First-principles data

GGA-PBEsol gives ordered NbFeSb0.25As0.75 (P-43m, no. 215) a ρ_calc of 8.434 g cm⁻³, a nearest-neighbor distance averaged over all atoms of 2.456 Å, an a-axis lattice constant of 5.702 Å, an average distance between Sb and its 4 nearest neighbours of 2.509 Å and an average distance between As and its 4 nearest neighbours of 2.456 Å.